Computed values

- ScRh3Ga2 [Cmmm]: r²SCAN nearest-neighbour Rh–Ga distance 2.62 angstrom, nearest-neighbour Sc–Rh distance 2.66 angstrom
- monoclinic K$_4$Ti$_4$OI$_{12}$ [Cm, monoclinic]: r²SCAN+U+rVV10 nearest-neighbour Ti–O distance 2.02 angstrom, nearest-neighbour Ti–I distance 2.84 angstrom, nearest-neighbour K–I distance 3.47 angstrom
- orthorhombic KLiUSe$_3$ [Cmcm, orthorhombic]: r²SCAN+rVV10 nearest-neighbour Li–Se distance 2.49 angstrom, nearest-neighbour U–Se distance 2.84 angstrom, nearest-neighbour K–Se distance 3.30 angstrom
- triclinic RbAuBr$_6$ [P$\bar{1}$, triclinic]: r²SCAN+rVV10 minimum Br–Br interatomic distance 2.41 angstrom, nearest-neighbour Au–Br distance 2.45 angstrom, nearest-neighbour Rb–Br distance 3.43 angstrom
- Ba2SrSn2As4 [C2/m]: r²SCAN+rVV10 nearest-neighbour Sn–As distance 2.66 angstrom, nearest-neighbour Sr–As distance 3.23 angstrom, nearest-neighbour Ba–As distance 3.39 angstrom
- tetragonal Ba$_2$MgZnBi$_4$ [I$\bar{4}$m2, tetragonal]: r²SCAN+rVV10 nearest-neighbour Mg–Bi distance 2.90 angstrom, nearest-neighbour Zn–Bi distance 2.90 angstrom, minimum Bi–Bi interatomic distance 3.27 angstrom, nearest-neighbour Ba–Bi distance 3.62 angstrom
- monoclinic Rb$_3$YU$_2$Te$_6$ [C2/m, monoclinic]: r²SCAN+rVV10 nearest-neighbour Y–Te distance 3.12 angstrom, nearest-neighbour U–Te distance 3.19 angstrom, nearest-neighbour Rb–Te distance 3.61 angstrom
- monoclinic Ba$_2$NiSb$_2$ [C2/m, monoclinic]: r²SCAN+rVV10 nearest-neighbour Ni–Sb distance 2.48 angstrom, nearest-neighbour Ba–Sb distance 3.50 angstrom
- trigonal Cs$_3$NaZn$_2$F$_9$ [P$\bar{3}$m1, trigonal]: r²SCAN nearest-neighbour Zn–F distance 1.96 angstrom, nearest-neighbour Na–F distance 2.38 angstrom, nearest-neighbour Cs–F distance 2.97 angstrom
- orthorhombic Fe$_2$OF$_3$ [Pmn2$_1$, orthorhombic]: r²SCAN+U nearest-neighbour Fe–O distance 1.87 angstrom, nearest-neighbour Fe–F distance 1.97 angstrom
- rhombohedral NpHTeI [R3m, rhombohedral]: r²SCAN+rVV10 nearest-neighbour Np–H distance 2.30 angstrom, nearest-neighbour Np–Te distance 3.09 angstrom, nearest-neighbour H–I distance 3.13 angstrom
- orthorhombic BaEuMgTe$_3$ [Cmcm, orthorhombic]: r²SCAN+rVV10 nearest-neighbour Mg–Te distance 2.76 angstrom, nearest-neighbour Eu–Te distance 3.24 angstrom, nearest-neighbour Ba–Te distance 3.52 angstrom